DFT-LDA predicts that r-BN (at 1.5 GPa) has an electron effective mass of 0.48 electron masses.
DFT-LDA predicts that F<sub>6</sub>HgP<sub>6</sub>Zn<sub>2</sub> (C2/m) has an electron effective mass of 0.25 electron masses.
GGA-PBEsol predicts that CaCu<sub>2</sub>GeS<sub>2</sub>Te<sub>2</sub> (P1) has an electron effective mass of 1.04 electron masses.
rVV10 predicts that C<sub>18</sub>H<sub>8</sub>N<sub>4</sub>O<sub>2</sub> (C2/m) (+1% uniaxial strain along [100]) (remark: doubtful) has an electron effective mass of 1.32 electron masses.
r2SCAN+rVV10 predicts that C<sub>10</sub>H<sub>2</sub>F<sub>4</sub>O<sub>2</sub>Te (P-1) has an electron effective mass of 1.12 electron masses.
r2SCAN+rVV10+SOC predicts that C6F4I2 (P21/c) (-2% biaxial strain in the (001) plane) has an electron effective mass of 0.75 electron masses.
r2SCAN meta-GGA predicts that Ba<sub>4</sub>NbNiO<sub>8</sub> (Cmmm) has an electron effective mass of 0.90 electron masses.
GGA-PBEsol predicts that CdSiN2 (I-42d) (+1.2% biaxial strain in the (001) plane) has an electron effective mass of 0.30 electron masses.
r2SCAN+rVV10 predicts that Se<sub>6</sub>SnZr<sub>2</sub> (C2/m) (remark: doubtful) has an electron effective mass of 0.75 electron masses.
WC predicts that Li<sub>2</sub>Nb<sub>2</sub>SSe<sub>3</sub> (P3m1) has an electron effective mass of 0.50 electron masses.
TASK gives ClCs<sub>2</sub>N<sub>3</sub> (P4/mbm) an electron effective mass of 1.15 electron masses.
GGA-PBEsol predicts that Zn2HgTe3 (P1) (remark: doubtful: the gap is so narrow that the bands may be inverted) has an electron effective mass of 0.08 electron masses.
r2SCAN+D3(BJ)-ATM gives C<sub>16</sub>F<sub>8</sub>I<sub>2</sub> (P2<sub>1</sub>/c) (at 6 GPa) an electron effective mass of 2.01 electron masses.
HLE16 gives Hg<sub>2</sub>RbScTe<sub>4</sub> (I222) (+2.25% shear strain between [010] and [100]) an electron effective mass of 1.17 electron masses.
r2SCAN meta-GGA gives O<sub>4</sub>TiZr (Pmmm) (+2.4% uniaxial strain along [010]) (remark: doubtful) an electron effective mass of 1.12 electron masses.
r2SCAN+D3(BJ) gives O<sub>2</sub>Se (P2<sub>1</sub>2<sub>1</sub>2<sub>1</sub>) (+3.6% shear strain between [100] and [001]) an electron effective mass of 1.32 electron masses.
r2SCAN meta-GGA predicts that F<sub>6</sub>HgPt (R-3) has an electron effective mass of 2.03 electron masses.
GGA-PBEsol predicts that perovskite GaO<sub>3</sub>Y has an electron effective mass of 0.46 electron masses.
GGA-PBEsol gives InO<sub>4</sub>ScZn (R3m) (+1% biaxial strain in the (0001) plane) an electron effective mass of 0.26 electron masses.
HSE06+D3 gives C<sub>6</sub>H<sub>4</sub>S<sub>4</sub> (P-1) (at 1.5 GPa) (remark: doubtful) an electron effective mass of 2.17 electron masses.
WC predicts that CsHgN<sub>3</sub>O<sub>6</sub> (R3) (-4.5% biaxial strain in the (0001) plane, other dimensions held) has an electron effective mass of 0.65 electron masses.
GGA-PBEsol predicts that CsO<sub>5</sub>RbSb<sub>2</sub> (P1) has an electron effective mass of 1.81 electron masses.
mBJ gives Ca<sub>5</sub>O<sub>15</sub>Sb<sub>3</sub>Ta (P3m1) an electron effective mass of 0.52 electron masses.
SCAN predicts that Br<sub>5</sub>CuLi<sub>4</sub> (R3m) has an electron effective mass of 0.39 electron masses.